β-Ga2O3 (space group C2/m), vacancy of O, charge +1, spin 1/2, on the O site with 3 Ga at a mean 1.91 Å, about Cs symmetry, nucleus: Ga with 5 O at 1.90 to 2.03 Å, 3.49 Å from the atom with the most spin, mean of 2 alike by DD-PBE0 on HSE06 geometries (remark: this charge is never the stable one; the isotropic part lacks core polarization) => A<sub>iso</sub>(⁶⁹Ga) 85.6 MHz, dipolar hyperfine coupling T(⁶⁹Ga) (A∥ = A<sub>iso</sub> + 2T) 7.48 MHz
wurtzite GaN (space group P6<sub>3</sub>mc, #186), interstitial Ni (Ni<sub>i</sub>), charge +2, spin 1, about C3v symmetry, nucleus: Ga with 4 N at 1.94 to 1.99 Å, 3.79 Å from the atom with the most spin, mean of 3 alike by r²SCAN on HSE06 geometries (remark: the isotropic part lacks core polarization; in a test radical the isotropic part was over 25% off the all-electron value) => A<sub>iso</sub>(⁶⁹Ga) -1.37 MHz, dipolar hyperfine coupling T(⁶⁹Ga) (A∥ = A<sub>iso</sub> + 2T) 0.80 MHz
indium gallium zinc oxide InGaZnO<sub>4</sub> (space group P2/m, #10), Mg–F complex (Mg<sub>Zn</sub>–F<sub>i</sub>), Ga and Zn ordered in rows, charge 0, spin 1/2, about C1 symmetry, nucleus: Ga with 4 O at 1.81 to 1.86 Å, 1.81 Å from the atom with the most spin by DD-PBE0 on HSE06 geometries (remark: a lower, rearranged state exists; the isotropic part lacks core polarization) => A<sub>iso</sub>(⁶⁹Ga) -80.6 MHz, dipolar hyperfine coupling T(⁶⁹Ga) (A∥ = A<sub>iso</sub> + 2T) 0.49 MHz